Q: What does r²SCAN+rVV10 give for the etch step *Zr + *OH + HCl(g) → *Zr-Cl + H2O(g) (HCl turning OH into H2O; once the site has reacted with 1 HCl) on bare monoclinic ZrO2(-111) (1.33 nm² cell) (remark: not checked against measurements)?
A: The adsorption energy before reaction (negative if bound) is -0.49 eV and the reaction energy (from the separated reactants to the adsorbed products, before desorption) is -0.96 eV.